First-principles data

Crystal & Symmetry & Functional & Remark & Result \\
\hline
monoclinic ordered NbBr3.5Cl0.5 & Cm, No. 8 & PBE+D3(BJ) & doubtful & hole effective mass (harmonic mean over directions) 6.589 m_0 \\
rhombohedral Ti2CdMgO6 & R3, No. 146 & PBE+U & - & hole effective mass (harmonic mean over directions) 1.821 m_0; ΔE_mix vs. R3c CdTiO3 and R3c MgTiO3 13.23 meV/atom \\